First-principles data

r²SCAN gives amorphous Si-H-N (34 at.% H and 12 at.% N, balance Si, 2.168 g/cm3) (remark: a learned potential made the glass) a static dielectric constant of 10.0. r²SCAN gives amorphous Fe0.39Co0.38P0.23 (remark: a learned potential made the glass) a density of 7.504 g/cm³, a mean coordination of 12.1, a mean bond length of 2.525 Å and a formation energy of -0.158 eV/atom. r²SCAN predicts that amorphous Al0.67Hf0.17La0.16O1.585 (remark: a learned potential made the glass) has a static dielectric constant of 13.7. r2SCAN with HSE06's shift predicts that amorphous Si-N-H (10 at.% N and 7 at.% H, balance Si, 2.191 g/cm3) (remark: a learned potential made the glass; this method failed a lab check: refractive index) has a refractive index at 633 nm of 3.868. r²SCAN gives amorphous Nb35Ti13Te52 oxide (remark: a learned potential made the glass) a static dielectric constant of 26.2. r2SCAN+rVV10 predicts that amorphous Zr54Al46 oxide (remark: a learned potential made the glass) has a density of 4.572 g/cm³, a Young's modulus of 143 GPa, a mean coordination of the cations of 5.65, a mean bond length of 2.011 Å and a formation energy of -3.47 eV/atom. r2SCAN+rVV10 predicts that amorphous La47Sc30Al23 oxynitride with 50% N (remark: a learned potential made the glass) has a density of 5.152 g/cm³, a Young's modulus of 94.6 GPa, a mean coordination of the cations of 5.34, a mean bond length of 2.295 Å and a formation energy of -2.52 eV/atom. r²SCAN gives amorphous silicon boron oxynitride (B/(Si+B) = 0.22, N/(N+O) = 0.45) (remark: a learned potential made the glass) a static dielectric constant of 5.60. r2SCAN with HSE06's shift gives amorphous Al0.53B0.28Na0.14Ge0.05O1.385 (remark: a learned potential made the glass) a calculated Tauc gap of 5.64 eV and a refractive index at 633 nm of 1.588. r²SCAN gives amorphous Co80Ta20 (remark: a learned potential made the glass) a density of 11.33 g/cm³, a mean coordination of 12.6, a mean bond length of 2.596 Å and a formation energy of 0.0606 eV/atom. r2SCAN+rVV10 gives amorphous In0.72Ga0.18Zn0.1O1.45 (remark: a learned potential made the glass) a density of 6.501 g/cm³, a Young's modulus of 106 GPa, a mean coordination of the cations of 5.24, a mean bond length of 2.102 Å and a formation energy of -1.80 eV/atom. r2SCAN+rVV10 predicts that amorphous Zr0.34Hf0.33Y0.33O1.835 (remark: a learned potential made the glass) has a density of 6.698 g/cm³, a Young's modulus of 143 GPa, a mean coordination of the cations of 6.48, a mean bond length of 2.185 Å and a formation energy of -3.77 eV/atom.